{"formula": "ε-AuSn₂", "case": "r2SCAN structure, axes a < b < c", "xc": "LAK + Boltzmann transport with a constant mean free path", "remark": "the same calculation in r2SCAN missed its lab check; the mean Hall coefficient's sign depends on the scattering that is assumed", "ordinary low-field Hall coefficient RH for B ∥ a at 295 K (negative for electrons) [×10⁻¹⁰ m³/C]": 10.6, "ordinary low-field Hall coefficient RH for B ∥ b at 295 K (negative for electrons) [×10⁻¹⁰ m³/C]": 7.98, "normal Hall coefficient at 295 K in a weak magnetic field parallel to c (negative for n-type conduction) [×10⁻¹⁰ m³/C]": -10.7, "ordinary ⟨RH⟩ (295 K, B → 0, orientation average) [×10⁻¹⁰ m³/C]": 2.64}
{"formula": "fcc lanthanum", "sg": "Fm3̄m", "case": "r2SCAN structure", "xc": "PBEsol + Boltzmann transport with a constant relaxation time", "remark": "the same calculation in r2SCAN missed its lab check on Hall coefficients for a constant mean free path; the structure isn't fully relaxed; the lattice has imaginary phonons at 295 K in one or more functionals", "normal Hall coefficient at 295 K (low field, negative for n-type conduction) [×10⁻¹⁰ m³/C]": -0.315}
{"formula": "β-yttrium trialuminide", "case": "r2SCAN structure", "xc": "r²SCAN with spin–orbit coupling + Boltzmann transport with a constant mean free path", "remark": "the same calculation in r2SCAN missed its lab check; the mean Hall coefficient's sign depends on the scattering that is assumed", "ordinary low-field Hall coefficient RH for B ∥ a at 295 K (negative for electrons) [×10⁻¹⁰ m³/C]": 3.07, "normal Hall coefficient at 295 K in a weak magnetic field parallel to c (negative for n-type conduction) [×10⁻¹⁰ m³/C]": -5.79, "ordinary ⟨RH⟩ (295 K, B → 0, orientation average) [×10⁻¹⁰ m³/C]": 0.119}
{"formula": "LaZn5", "sg": "P6/mmm", "case": "r2SCAN structure", "xc": "HSE06 + Boltzmann transport with a constant mean free path", "remark": "the same calculation in r2SCAN missed its lab check", "ordinary low-field Hall coefficient RH for B ∥ a at 295 K (negative for electrons) [×10⁻¹⁰ m³/C]": 0.870, "normal Hall coefficient at 295 K in a weak magnetic field parallel to c (negative for n-type conduction) [×10⁻¹⁰ m³/C]": 7.62, "ordinary ⟨RH⟩ (295 K, B → 0, orientation average) [×10⁻¹⁰ m³/C]": 3.12}
{"formula": "tetragonal LaAuSb₂", "sg": "P4/nmm", "case": "r2SCAN structure", "xc": "r²SCAN with spin–orbit coupling + Boltzmann transport with a constant mean free path", "remark": "the same calculation in r2SCAN missed its lab check; without dispersion, so weakly bound layers or chains may lie too far apart; the mean Hall coefficient's sign depends on the scattering that is assumed; so anisotropic that a polycrystal's value can lie far from the mean", "ordinary low-field Hall coefficient RH for B ∥ a at 295 K (negative for electrons) [×10⁻¹⁰ m³/C]": -5.68, "normal Hall coefficient at 295 K in a weak magnetic field parallel to c (negative for n-type conduction) [×10⁻¹⁰ m³/C]": 2.78, "ordinary ⟨RH⟩ (295 K, B → 0, orientation average) [×10⁻¹⁰ m³/C]": -2.86}
{"formula": "orthorhombic Zr₃AlN", "sg": "Cmcm", "case": "r2SCAN structure, axes a < c < b", "xc": "LAK + Boltzmann transport with a constant relaxation time", "remark": "the same calculation in r2SCAN missed its lab check on Hall coefficients for a constant mean free path; so anisotropic that a polycrystal's value can lie far from the mean", "ordinary low-field Hall coefficient RH for B ∥ a at 295 K (negative for electrons) [×10⁻¹⁰ m³/C]": 13.8, "ordinary low-field Hall coefficient RH for B ∥ b at 295 K (negative for electrons) [×10⁻¹⁰ m³/C]": 0.828, "normal Hall coefficient at 295 K in a weak magnetic field parallel to c (negative for n-type conduction) [×10⁻¹⁰ m³/C]": -2.49, "ordinary ⟨RH⟩ (295 K, B → 0, orientation average) [×10⁻¹⁰ m³/C]": 4.04}
{"formula": "orthorhombic MgAlSi", "sg": "Pnma", "case": "r2SCAN structure, axes b < a < c", "xc": "HSE06 + Boltzmann transport with a constant relaxation time", "remark": "the same calculation in r2SCAN missed its lab check on Hall coefficients for a constant mean free path; a component's sign depends on the scattering that is assumed; so anisotropic that a polycrystal's value can lie far from the mean", "ordinary low-field Hall coefficient RH for B ∥ a at 295 K (negative for electrons) [×10⁻¹⁰ m³/C]": -0.170, "ordinary low-field Hall coefficient RH for B ∥ b at 295 K (negative for electrons) [×10⁻¹⁰ m³/C]": -0.556, "normal Hall coefficient at 295 K in a weak magnetic field parallel to c (negative for n-type conduction) [×10⁻¹⁰ m³/C]": -0.120, "ordinary ⟨RH⟩ (295 K, B → 0, orientation average) [×10⁻¹⁰ m³/C]": -0.282}
{"formula": "orthorhombic V₃CP", "sg": "Cmcm", "case": "r2SCAN structure, axes a < c < b", "xc": "LAK + Boltzmann transport with a constant mean free path", "remark": "the same calculation in r2SCAN missed its lab check; so anisotropic that a polycrystal's value can lie far from the mean", "ordinary low-field Hall coefficient RH for B ∥ a at 295 K (negative for electrons) [×10⁻¹⁰ m³/C]": -4.53, "ordinary low-field Hall coefficient RH for B ∥ b at 295 K (negative for electrons) [×10⁻¹⁰ m³/C]": -1.23, "normal Hall coefficient at 295 K in a weak magnetic field parallel to c (negative for n-type conduction) [×10⁻¹⁰ m³/C]": -0.523, "ordinary ⟨RH⟩ (295 K, B → 0, orientation average) [×10⁻¹⁰ m³/C]": -2.09}
{"formula": "cubic Li₂CdPb", "sg": "F4̄3m", "case": "r2SCAN structure", "xc": "HSE06 + Boltzmann transport with a constant relaxation time", "remark": "the same calculation in r2SCAN missed its lab check on Hall coefficients for a constant mean free path; the lattice has imaginary phonons at 295 K in one or more functionals", "normal Hall coefficient at 295 K (low field, negative for n-type conduction) [×10⁻¹⁰ m³/C]": -0.220}
{"formula": "B2 nickel monoaluminide", "sg": "Pm3̄m", "case": "r2SCAN structure", "xc": "r²SCAN + Boltzmann transport with a constant relaxation time", "remark": "this method missed its lab check on Hall coefficients for a constant mean free path", "normal Hall coefficient at 295 K (low field, negative for n-type conduction) [×10⁻¹⁰ m³/C]": 0.414}
{"formula": "Zr5AlSn3", "sg": "P63/mcm", "case": "r2SCAN structure", "xc": "r²SCAN with spin–orbit coupling + Boltzmann transport with a constant relaxation time", "remark": "the same calculation in r2SCAN missed its lab check on Hall coefficients for a constant mean free path; so anisotropic that a polycrystal's value can lie far from the mean", "ordinary low-field Hall coefficient RH for B ∥ a at 295 K (negative for electrons) [×10⁻¹⁰ m³/C]": -0.275, "normal Hall coefficient at 295 K in a weak magnetic field parallel to c (negative for n-type conduction) [×10⁻¹⁰ m³/C]": 10.1, "ordinary ⟨RH⟩ (295 K, B → 0, orientation average) [×10⁻¹⁰ m³/C]": 3.17}
{"formula": "orthorhombic KAu₃Sn₃", "sg": "Pmmn", "case": "r2SCAN structure, axes a < b < c", "xc": "PBEsol + Boltzmann transport with a constant relaxation time", "remark": "the same calculation in r2SCAN missed its lab check on Hall coefficients for a constant mean free path", "ordinary low-field Hall coefficient RH for B ∥ a at 295 K (negative for electrons) [×10⁻¹⁰ m³/C]": 2.37, "ordinary low-field Hall coefficient RH for B ∥ b at 295 K (negative for electrons) [×10⁻¹⁰ m³/C]": -1.81, "normal Hall coefficient at 295 K in a weak magnetic field parallel to c (negative for n-type conduction) [×10⁻¹⁰ m³/C]": -2.63, "ordinary ⟨RH⟩ (295 K, B → 0, orientation average) [×10⁻¹⁰ m³/C]": -0.693}
{"formula": "cubic La₄Rh₃", "sg": "I4̄3d", "case": "r2SCAN structure", "xc": "r²SCAN + Boltzmann transport with a constant mean free path", "remark": "this method missed its lab check; the bands' parts of the mean Hall coefficient nearly cancel, so unequal scattering could change even its sign", "normal Hall coefficient at 295 K (low field, negative for n-type conduction) [×10⁻¹⁰ m³/C]": -1.55}
{"formula": "cubic CaPb₃", "sg": "Pm3̄m", "case": "r2SCAN structure", "xc": "PBEsol + Boltzmann transport with a constant mean free path", "remark": "the same calculation in r2SCAN missed its lab check; the lattice has imaginary phonons at 295 K in one or more functionals", "normal Hall coefficient at 295 K (low field, negative for n-type conduction) [×10⁻¹⁰ m³/C]": -22.3}
{"formula": "β-brass (CuZn)", "sg": "Pm-3m", "case": "r2SCAN structure", "xc": "r²SCAN + Boltzmann transport with a constant relaxation time", "remark": "this method missed its lab check on Hall coefficients for a constant mean free path", "normal Hall coefficient at 295 K (low field, negative for n-type conduction) [×10⁻¹⁰ m³/C]": 0.126}
{"formula": "hexagonal Zr₆CuBi₂", "sg": "P6̄2m", "case": "r2SCAN structure", "xc": "HSE06 + Boltzmann transport with a constant mean free path", "remark": "the same calculation in r2SCAN missed its lab check; so anisotropic that a polycrystal's value can lie far from the mean", "ordinary low-field Hall coefficient RH for B ∥ a at 295 K (negative for electrons) [×10⁻¹⁰ m³/C]": 1.32, "normal Hall coefficient at 295 K in a weak magnetic field parallel to c (negative for n-type conduction) [×10⁻¹⁰ m³/C]": 30.4, "ordinary ⟨RH⟩ (295 K, B → 0, orientation average) [×10⁻¹⁰ m³/C]": 11.0}
{"formula": "rock salt lutetium monosulfide", "sg": "Fm3̄m", "case": "r2SCAN structure", "xc": "r²SCAN with spin–orbit coupling + Boltzmann transport with a constant mean free path", "remark": "the same calculation in r2SCAN missed its lab check", "normal Hall coefficient at 295 K (low field, negative for n-type conduction) [×10⁻¹⁰ m³/C]": -1.84}
{"formula": "La2Rh3Si5", "sg": "Ibam", "case": "r2SCAN structure, axes c < a < b", "xc": "LAK + Boltzmann transport with a constant mean free path", "remark": "the same calculation in r2SCAN missed its lab check", "ordinary low-field Hall coefficient RH for B ∥ a at 295 K (negative for electrons) [×10⁻¹⁰ m³/C]": -3.88, "ordinary low-field Hall coefficient RH for B ∥ b at 295 K (negative for electrons) [×10⁻¹⁰ m³/C]": -4.04, "normal Hall coefficient at 295 K in a weak magnetic field parallel to c (negative for n-type conduction) [×10⁻¹⁰ m³/C]": -5.44, "ordinary ⟨RH⟩ (295 K, B → 0, orientation average) [×10⁻¹⁰ m³/C]": -4.45}
{"formula": "orthorhombic Y₃Pt₂Ga₉", "sg": "Immm", "case": "r2SCAN structure, axes a < b < c", "xc": "HSE06 + Boltzmann transport with a constant relaxation time", "remark": "the same calculation in r2SCAN missed its lab check on Hall coefficients for a constant mean free path; a component's sign depends on the scattering that is assumed; so anisotropic that a polycrystal's value can lie far from the mean", "ordinary low-field Hall coefficient RH for B ∥ a at 295 K (negative for electrons) [×10⁻¹⁰ m³/C]": 2.16, "ordinary low-field Hall coefficient RH for B ∥ b at 295 K (negative for electrons) [×10⁻¹⁰ m³/C]": 1.64, "normal Hall coefficient at 295 K in a weak magnetic field parallel to c (negative for n-type conduction) [×10⁻¹⁰ m³/C]": 0.249, "ordinary ⟨RH⟩ (295 K, B → 0, orientation average) [×10⁻¹⁰ m³/C]": 1.35}
{"formula": "rhombohedral LaIr₃", "sg": "R3̄m", "case": "r2SCAN structure", "xc": "r²SCAN + Boltzmann transport with a constant relaxation time", "remark": "this method missed its lab check on Hall coefficients for a constant mean free path", "ordinary low-field Hall coefficient RH for B ∥ a at 295 K (negative for electrons) [×10⁻¹⁰ m³/C]": 2.56, "normal Hall coefficient at 295 K in a weak magnetic field parallel to c (negative for n-type conduction) [×10⁻¹⁰ m³/C]": 3.40, "ordinary ⟨RH⟩ (295 K, B → 0, orientation average) [×10⁻¹⁰ m³/C]": 2.84}
{"formula": "orthorhombic Ti₂Pd₃", "sg": "Cmcm", "case": "r2SCAN structure, axes c < b < a", "xc": "r²SCAN with spin–orbit coupling + Boltzmann transport with a constant mean free path", "remark": "the same calculation in r2SCAN missed its lab check; the mean Hall coefficient's sign depends on the scattering that is assumed", "ordinary low-field Hall coefficient RH for B ∥ a at 295 K (negative for electrons) [×10⁻¹⁰ m³/C]": 0.584, "ordinary low-field Hall coefficient RH for B ∥ b at 295 K (negative for electrons) [×10⁻¹⁰ m³/C]": 1.92, "normal Hall coefficient at 295 K in a weak magnetic field parallel to c (negative for n-type conduction) [×10⁻¹⁰ m³/C]": 0.830, "ordinary ⟨RH⟩ (295 K, B → 0, orientation average) [×10⁻¹⁰ m³/C]": 1.11}
{"formula": "cubic LiPt₇", "sg": "Fm3̄m", "case": "r2SCAN structure", "xc": "LAK + Boltzmann transport with a constant relaxation time", "remark": "the same calculation in r2SCAN missed its lab check on Hall coefficients for a constant mean free path; the mean Hall coefficient's sign depends on the scattering that is assumed", "normal Hall coefficient at 295 K (low field, negative for n-type conduction) [×10⁻¹⁰ m³/C]": -0.520}
{"formula": "hexagonal Lu₅Pt₃", "sg": "P6₃/mcm", "case": "r2SCAN structure", "xc": "r²SCAN with spin–orbit coupling + Boltzmann transport with a constant relaxation time", "remark": "the same calculation in r2SCAN missed its lab check on Hall coefficients for a constant mean free path; a component's sign depends on the scattering that is assumed", "ordinary low-field Hall coefficient RH for B ∥ a at 295 K (negative for electrons) [×10⁻¹⁰ m³/C]": 5.99, "normal Hall coefficient at 295 K in a weak magnetic field parallel to c (negative for n-type conduction) [×10⁻¹⁰ m³/C]": -3.52, "ordinary ⟨RH⟩ (295 K, B → 0, orientation average) [×10⁻¹⁰ m³/C]": 2.82}
{"formula": "h-ZrRuP", "sg": "P-62m", "case": "r2SCAN structure", "xc": "HSE06 + Boltzmann transport with a constant mean free path", "remark": "the same calculation in r2SCAN missed its lab check; a component's sign depends on the scattering that is assumed; so anisotropic that a polycrystal's value can lie far from the mean", "ordinary low-field Hall coefficient RH for B ∥ a at 295 K (negative for electrons) [×10⁻¹⁰ m³/C]": 1.61, "normal Hall coefficient at 295 K in a weak magnetic field parallel to c (negative for n-type conduction) [×10⁻¹⁰ m³/C]": 11.7, "ordinary ⟨RH⟩ (295 K, B → 0, orientation average) [×10⁻¹⁰ m³/C]": 4.98}
{"formula": "B2 HfRu", "sg": "Pm-3m", "case": "r2SCAN structure", "xc": "r²SCAN + Boltzmann transport with a constant mean free path", "remark": "this method missed its lab check", "normal Hall coefficient at 295 K (low field, negative for n-type conduction) [×10⁻¹⁰ m³/C]": 4.21}
{"formula": "B2 osmium monosilicide", "xc": "r²SCAN + Boltzmann transport with electron-phonon scattering", "remark": "this method missed its lab check on Hall coefficients for a constant mean free path", "normal Hall coefficient at 295 K (low field, negative for n-type conduction) [×10⁻¹⁰ m³/C]": 2.12, "295 K carrier Hall mobility (phonon scattering only) [cm2/V·s]": 47}
{"formula": "cubic YMgCu₄", "sg": "F4̄3m", "case": "r2SCAN structure", "xc": "r²SCAN with spin–orbit coupling + Boltzmann transport with a constant relaxation time", "remark": "the same calculation in r2SCAN missed its lab check on Hall coefficients for a constant mean free path", "normal Hall coefficient at 295 K (low field, negative for n-type conduction) [×10⁻¹⁰ m³/C]": -1.09}
{"formula": "BaPdAs", "sg": "P-6m2", "case": "r2SCAN structure", "xc": "LAK + Boltzmann transport with a constant mean free path", "remark": "the same calculation in r2SCAN missed its lab check; without dispersion, so weakly bound layers or chains may lie too far apart; so anisotropic that a polycrystal's value can lie far from the mean", "ordinary low-field Hall coefficient RH for B ∥ a at 295 K (negative for electrons) [×10⁻¹⁰ m³/C]": 9.83, "normal Hall coefficient at 295 K in a weak magnetic field parallel to c (negative for n-type conduction) [×10⁻¹⁰ m³/C]": 5.28, "ordinary ⟨RH⟩ (295 K, B → 0, orientation average) [×10⁻¹⁰ m³/C]": 8.31}
{"formula": "hexagonal ZrPtAl", "sg": "P6̄2c", "case": "r2SCAN structure", "xc": "LAK + Boltzmann transport with a constant mean free path", "remark": "the same calculation in r2SCAN missed its lab check; so anisotropic that a polycrystal's value can lie far from the mean", "ordinary low-field Hall coefficient RH for B ∥ a at 295 K (negative for electrons) [×10⁻¹⁰ m³/C]": 5.03, "normal Hall coefficient at 295 K in a weak magnetic field parallel to c (negative for n-type conduction) [×10⁻¹⁰ m³/C]": 15.0, "ordinary ⟨RH⟩ (295 K, B → 0, orientation average) [×10⁻¹⁰ m³/C]": 8.35}
{"formula": "SrAl2H2", "sg": "P-3m1", "case": "r2SCAN structure", "xc": "LAK + Boltzmann transport with a constant mean free path", "remark": "the same calculation in r2SCAN missed its lab check; its Fermi surface is small, so slight doping could change this greatly; the mean Hall coefficient's sign depends on the scattering that is assumed", "ordinary low-field Hall coefficient RH for B ∥ a at 295 K (negative for electrons) [×10⁻¹⁰ m³/C]": -145, "normal Hall coefficient at 295 K in a weak magnetic field parallel to c (negative for n-type conduction) [×10⁻¹⁰ m³/C]": 61.2, "ordinary ⟨RH⟩ (295 K, B → 0, orientation average) [×10⁻¹⁰ m³/C]": -76.3}
{"formula": "orthorhombic AuTlSb", "sg": "Pna2₁", "case": "r2SCAN structure, axes c < a < b", "xc": "HSE06 + Boltzmann transport with a constant mean free path", "remark": "the same calculation in r2SCAN missed its lab check; without dispersion, so weakly bound layers or chains may lie too far apart; so anisotropic that a polycrystal's value can lie far from the mean", "ordinary low-field Hall coefficient RH for B ∥ a at 295 K (negative for electrons) [×10⁻¹⁰ m³/C]": 26.8, "ordinary low-field Hall coefficient RH for B ∥ b at 295 K (negative for electrons) [×10⁻¹⁰ m³/C]": 19.1, "normal Hall coefficient at 295 K in a weak magnetic field parallel to c (negative for n-type conduction) [×10⁻¹⁰ m³/C]": 11.8, "ordinary ⟨RH⟩ (295 K, B → 0, orientation average) [×10⁻¹⁰ m³/C]": 19.2}
{"formula": "TaNi2TeSe", "sg": "Pnma", "case": "r2SCAN structure, axes b < a < c", "xc": "r²SCAN + Boltzmann transport with a constant relaxation time", "remark": "this method missed its lab check on Hall coefficients for a constant mean free path; without dispersion, so weakly bound layers or chains may lie too far apart; a component's sign depends on the scattering that is assumed; so anisotropic that a polycrystal's value can lie far from the mean; numerically unsure, as it hardly conducts in one direction", "ordinary low-field Hall coefficient RH for B ∥ a at 295 K (negative for electrons) [×10⁻¹⁰ m³/C]": -1.92, "ordinary low-field Hall coefficient RH for B ∥ b at 295 K (negative for electrons) [×10⁻¹⁰ m³/C]": 0.260, "normal Hall coefficient at 295 K in a weak magnetic field parallel to c (negative for n-type conduction) [×10⁻¹⁰ m³/C]": 6.17, "ordinary ⟨RH⟩ (295 K, B → 0, orientation average) [×10⁻¹⁰ m³/C]": 1.51}